Calculated properties

Task: estimate the HSE06 hybrid DFT result for the rhombohedral manganese selenophosphate(01-12) surface (R-3, #148) (terminated by P over 2 Se, from the bulk band edges).
Answer: VBM depth below vacuum 6.3 eV

Task: estimate the r2SCAN meta-GGA result for the (10-10) facet of hexagonal La3MnAlS7 (lanthanum manganese aluminum sulfide) (P63, #173) (terminated by S over S and La, from the bulk band edges).
Answer: VBM depth below vacuum 5.7 eV

Task: estimate the r2SCAN+rVV10 with HSE06 band edges result for a Si_Cu center in stannite-type Cu2CdSiTe4.
Answer: (3+/1+) transition level above the valence band 0.05 eV, (3+/1+) transition level below the conduction band 1.24 eV, (1+/0) donor level above the valence band 1.04 eV, (1+/0) donor level below the conduction band 0.25 eV, (0/1-) acceptor level above the valence band 1.29 eV and (0/1-) acceptor level below the conduction band 0.01 eV

Task: estimate the r2SCAN meta-GGA result for the orthorhombic La3BO3N2(100) surface (Pnma, #62) (terminated by O over O and O, from the bulk band edges).
Answer: VBM depth below vacuum 4.5 eV

Task: estimate the r2SCAN meta-GGA result for the (110) facet of orthorhombic Cu2Sc2O5 (copper scandium oxide) (Pna21, #33) (terminated by CuO over half a plane of Sc2O2 and ScO3).
Answer: m_loc of the uppermost Cu sites 0.62 μB

Q: What does r2SCAN meta-GGA give for the rhombohedral copper scandium oxide(01-15) surface (terminated by half a plane of ScO2 over Cu, from the bulk band edges)?
A: The electron affinity is 2.8 eV.

Q: What does HSE06 hybrid DFT give for the monoclinic C8H4O4Sn(20-1) surface (C2, #5) (terminated by H (out of HC) over HO (out of HCO), C, C (out of HCO), C (out of HC) and C, from the bulk band edges)?
A: The electron affinity is 3.3 eV.

Q: What does HSE06 hybrid DFT give for a V_Ta center in hexagonal LiTaO2 (lithium tantalum oxide) (P63/mmc, #194)?
A: The (1+/0) donor level above the valence band is 0.43 eV, the (1+/0) donor level below the conduction band is 2.26 eV, the (0/1-) acceptor level above the valence band is 0.80 eV, the (0/1-) acceptor level below the conduction band is 1.89 eV, the (1-/2-) double acceptor level above the valence band is 1.17 eV and the (1-/2-) double acceptor level below the conduction band is 1.53 eV.

Task: estimate the DD-RSH-CAM result for a V_Ag center in monoclinic Sr2YAg5S6 (strontium yttrium silver sulfide) (C2/m, #12) (4i site at (0.35, 0, 0.04)).
Answer: (0/1-) acceptor level above the valence band 0.06 eV and (0/1-) acceptor level below the conduction band 2.70 eV

Task: estimate the r2SCAN meta-GGA result for the polar orthorhombic zirconium oxide(010) surface (terminated by O over Zr, O and O).
Answer: E − E_VBM of occupied surface states 0.31 eV, unoccupied surface-state position below the conduction band edge 0.18 eV and tensile surface stress τ averaged over in-plane directions -0.7 N/m

Q: What does r2SCAN meta-GGA give for the (101) surface of LaZnPO (P4/nmm) (ending in La over ZnO)?
A: The outward relaxation of surface La atoms relative to the slab center is -0.12 angstrom.

Task: estimate the r2SCAN with HSE06 band edges result for Ho on In's site in In3AlN4 (Cm) (site 2a at 0.24 0 0.91, in equilibrium with the phases into which the crystal would decompose).
Answer: midgap formation energy 0.70 eV

Q: What does HSE06 hybrid DFT give for a F_O center in trigonal ordered Mg0.2Zn0.8O (P3m1, #156) (on the 1b lattice site, (x, y, z) = (1/3, 2/3, 0.22))?
A: The (1+/0) donor level above the valence band is 2.67 eV and the (1+/0) donor level below the conduction band is 0.05 eV.

Task: estimate the HSE06 hybrid DFT result for Zn vacancy in 10H-ZnS (P63mc) (site 2b at 1/3 2/3 0.1).
Answer: (2+/0) transition level above the valence band 0.74 eV, (2+/0) transition level below the conduction band 2.65 eV, (0/1-) acceptor level above the valence band 0.86 eV, (0/1-) acceptor level below the conduction band 2.52 eV, (1-/2-) double acceptor level above the valence band 1.04 eV and (1-/2-) double acceptor level below the conduction band 2.34 eV

Q: What does r2SCAN meta-GGA give for the (010) facet of orthorhombic YMg10Ag2 intermetallic (Fmmm, #69) (terminated by half a plane of Ag over 2 Mg)?
A: The surface formation energy is 1.0 J m⁻².

Task: estimate the r2SCAN meta-GGA result for the (10-11) surface of Zr6CO (R32) (ending in half a plane of Zr over C, Zr, Zr and Zr and, on the other side, ending in half a plane of Zr over Zr and O).
Answer: mean E_surf 1.97 J m⁻² and average of the principal surface stresses (mean of both faces, tension positive) 1.7 N/m